MnCoGe [P63mc] / r2SCAN / theoretical density 8.05 g/cm^3 / cohesive energy 4.12 eV per atom / electronic density of states at the Fermi level N(EF) 0.295 per eV per atom
Cu3CaO4 [Pm-3n] / a test of r²SCAN+U's magnetic order (no splitting calculated) (remark: not an altermagnet) / mean altermagnetic spin-splitting energy calculated with the HSE06 hybrid functional 0.000 eV
galena (lead sulphide) / HSE06 / theoretical smallest valence-to-conduction band separation at the same k-point 0.80 eV; vs experiment: smallest direct gap = 0.41 eV (rocksalt, 300 K)
Fe2TaSi [Fm-3m], compare: mixture / RPBE / RPBE band gap 0.00 eV
Al5Sr2 [Cmcm], spin polarization neglected / r2SCAN / ΔHf -0.26 eV per atom
Al2CrO5 [Cmcm] / HSE06 / magnetic moment 0.00 Bohr magnetons per atom
AlIn2AsP2 [Cc] / r²SCAN+rVV10 / volume 24.4 Å^3/atom
copper(II) diselenite [C2/c] / r²SCAN+U+rVV10 / theoretical density 4.64 g/cm^3 / energy relative to the most stable decomposition products -9 meV per atom